Formula	System	Theory	⁶⁹Ga quadrupolar coupling constant C_Q [MHz]	Local spin population from Voronoi analysis [electrons]
wurtzite gallium(III) nitride	pair made of magnesium substituting for gallium and phosphorus substituting for nitrogen (Mg_{Ga}–P_{N}), charge 0, spin 1/2, about C3v symmetry, nucleus: Ga with 4 N at 1.93 to 1.98 Å, 4.92 Å from the atom with the most spin, mean of 3 alike	DD-PBE0 on HSE06 geometries	9.13	0.004